Calculated properties

HSE06 + SOC predicts that In0.5Al0.5As/In0.875Ga0.125P on InP(001) has an electron barrier from the first layer into the second of -0.212 eV, a hole barrier from the first layer into the second of 0.128 eV, a theoretical first layer's gap of 1.429 eV and a theoretical second layer's gap of 1.345 eV.

r²SCAN+rVV10 with HSE06 band edges gives tantalum nitride (10-10) (P-6m2) on top of orthorhombic magnesium orthosilicate (100) (remark: this method failed a lab check: a barrier's change between two metals on one substrate) an electron barrier of 4.39 eV and a hole barrier of 2.39 eV.